Simulation summary

Sn2Te3 (#62) by r2SCAN+rVV10 → mean Bader atomic volume of tin 27.6 Å3, mean Bader atomic volume of tellurium 38.0 Å3
Pt12CrY3 (#123) by r2SCAN → mean Bader atomic volume of yttrium 12.1 Å3, mean Bader atomic volume of chromium 9.7 Å3, mean Bader atomic volume of platinum 18.3 Å3
C10H19Cl2N5O2 (#2) by r2SCAN+rVV10 → mean Bader atomic volume of carbon 7.8 Å3, mean Bader atomic volume of hydrogen 4.7 Å3, mean Bader atomic volume of oxygen 17.4 Å3, mean Bader atomic volume of nitrogen 13.5 Å3, mean Bader atomic volume of chlorine 35.7 Å3
C10H12ClNO2 (#2) by r2SCAN+rVV10 → mean Bader atomic volume of carbon 9.0 Å3, mean Bader atomic volume of hydrogen 6.1 Å3, mean Bader atomic volume of oxygen 15.7 Å3, mean Bader atomic volume of nitrogen 13.5 Å3, mean Bader atomic volume of chlorine 31.6 Å3